{"compound": "TaTiPbOx glass (Ta:Ti:Pb = 50:35:15)", "method": "r2SCAN meta-GGA", "remark": "a learned potential made the glass", "ε(0)": 23.6}
{"compound": "SiKBPOx glass (Si:K:B:P = 50:29:14:7)", "method": "r2SCAN meta-GGA", "remark": "a learned potential made the glass", "ε(0)": 5.43}
{"compound": "Ge–Te–Se glass (9 at.% Ge, 82 at.% Te and 9 at.% Se)", "method": "r2SCAN with HSE06's shift", "remark": "a learned potential made the glass; this method failed a lab check: Tauc gap, between like materials", "calculated Tauc gap [eV]": 0.676}
{"compound": "La-Zr-O-N glass (cation ratio La:Zr = 50:50, N/(N+O) = 0.3)", "method": "r2SCAN meta-GGA", "remark": "a learned potential made the glass", "ε(0)": 25.6}